## Ru(0001), with a quarter layer of O in hcp hollows (2×2) versus amorphous HfO2 with 6.7 OH per nm², initial uptake of MoO2Cl2 with no inhibitor, precursor partial pressure 10 Pa
transition-state theory on optB88-vdW//r2SCAN+rVV10 (no better than guessing on published processes) results
remark: r2SCAN+rVV10 missed its lab check on sticking probabilities; first steps on ideal surfaces, not a film's selectivity; one patch of a glass that a learned potential made; the limits are for a further step that takes 1 s or no time; this approach missed its lab check on selectivity; uptake on O-covered Ru may be too high
lower limit of log10 of the uptake rate on O-covered Ru over that on HfO2 (550 °C): -1.9
upper limit of log10 of the uptake rate on O-covered Ru over that on HfO2 (550 °C): 0.1